DFT results

Calculations on Zr4Mo (C2/m, monoclinic) with DFT (r2SCAN) yield a bulk modulus B0 of 104 GPa. Calculations on the SrRh2Sb2 (201) surface (P4/nmm, tetragonal) with DFT (r2SCAN) yield a workfunction of 3.50 eV. Calculations on the (11-20) surface of Be13SnTe14 (P3m1) with r²SCAN+rVV10 yield a specific surface energy of 0.54 J/m². Calculations on Cs3AuSi4 (Pmmn) with hybrid DFT (HSE06) yield a calculated VBM–CBM gap of 1.32 eV. With DFT (r2SCAN), we obtain for Ra6IrPt (R3) a formation enthalpy of -0.33 eV atom⁻¹. Calculations on Pd5B2 (C2/c, monoclinic) with phonons alone in r²SCAN, at 300 K yield an electronic mean free path ℓ at T = 300 K calculated with r²SCAN of 8.5 nm. Calculations on Ca4LaBiTa2O12 (P21, monoclinic) with DFT (r2SCAN) yield a mean atomic volume of 13.6 Å3/atom. With Boltzmann equation in PET-MAD, on a structure that the potential relaxed and DFT didn't, we obtain for CsAgHgTe2 (Pnma, orthorhombic) (temperature: 300) a mean frequency-normalised phonon linewidth at 300 K from MLIP-based Boltzmann transport of 13.94 %.